Simulation summary

Compound	Symmetry	System	Method	Surface energy [J/m2]
CoAuSi2	Pmn21	(100) surface, 5.2 Å film	r²SCAN	1.4
(1 0 0) Ga2AlAs2Sb surface	Pmn2_1	film thickness 8.2 Å	GGA-PBEsol	0.6